DFT results

formula & space group & theory & result \\
\hline
Ti2Pt & I4/mmm & PBEsol & minimum optical phonon frequency ω$_{min}$ at the Γ point (imaginary modes negative) 147.2 cm^-1; basal-plane ρ$_{e}$-ph at 300 K 17.83 micro-ohm cm; phonon-limited resistivity along the c axis at 300 K 26.19 micro-ohm cm; λ$_{ep}$ 0.428; 300 K electron mean free path 5.627 nm \\
orthorhombic W$_{2}$Ru$_{5}$Ir & Amm2, No. 38 & r2SCAN & average volume per atom 14 Å³/atom \\